DFT results

reaction AlH(hfac)* → Al(hfac)* + H* on Ir(111), hfac: hexafluoroacetylacetonate by harmonic transition-state theory on RPBE//rev-vdW-DF2 (remark: a bond is so stretched that an adsorbate may be little more than its pieces; the barrier may be far too high, as the path may not begin at the reactant's lowest pose) → log10 k_fwd (s⁻¹) at 200 °C 4.9, log10 k_fwd (s⁻¹) at 300 °C 6.2, log10 k_fwd (s⁻¹) at 400 °C 7.1
the reaction TiBr4* + H* → TiBr3* + HBr* on Si-terminated C49-TiSi2(021) (axes a < c < b) by harmonic transition-state theory on RPBE//rev-vdW-DF2 (remark: probably too high; only an estimate, as no saddle converged) → lg(k_f/s⁻¹) at 200 °C, site-normalised, unit coverages 3.7, lg(k_f/s⁻¹) at 300 °C, site-normalised, unit coverages 5.4, lg(k_f/s⁻¹) at 400 °C, site-normalised, unit coverages 6.6
splitting of chemisorbed MoF3 into adsorbed MoF2 and a fluorine adatom on Si-terminated MoSi2(112) with the tetragonal structure by harmonic transition-state theory on optB88-vdW//rev-vdW-DF2 (remark: the same calculation in rev-vdW-DF2 missed its lab check on barriers; further bonds break past the saddle) → log10 k_fwd (s⁻¹) at 200 °C 12.5, log10 k_fwd (s⁻¹) at 300 °C 12.6, log10 k_fwd (s⁻¹) at 400 °C 12.7
reaction MoO(acac)2(OH)* → MoO2(acac)2* + H* on Mo(110), acac: acetylacetonate by harmonic transition-state theory on r²SCAN+rVV10//rev-vdW-DF2 (remark: the same calculation in rev-vdW-DF2 missed its lab check on barriers; the program warned about an electronic state) → log10 k_fwd (s⁻¹) at 200 °C 0.7, log10 k_fwd (s⁻¹) at 300 °C 3.0, log10 k_fwd (s⁻¹) at 400 °C 4.5